With r²SCAN, we obtain for interstitial N near the interface of amorphous Al2O3 on amorphous InGa3Zn2O8 (0.7 Å into the amorphous InGa3Zn2O8 from interface 2, bonded to 1 In + 2 O at charge +3, bonded to 1 Ga + 1 O + 2 Zn at charge -1) (remark: one site in one model; one charge is only metastable; the glass itself may hold the carrier; the same calculation in HSE06 missed its lab check) a transition level above valence band of amorphous InGa3Zn2O8 (0/-1) of 2.27 eV.

Calculations on zinc on the hafnium site near the interface of a-HfO2 on a-InGa3Zn2O8 (5-coordinated site (all O) in amorphous HfO2, 1.0 Å away from interface 1) with HISS (remark: one site in one model; involves a charge at which the stack's own anions bond to each other; not converged with the cell's size; the same calculation in HSE06 missed its lab check) yield a transition level above valence band of amorphous InGa3Zn2O8 (0/-2) of 2.54 eV.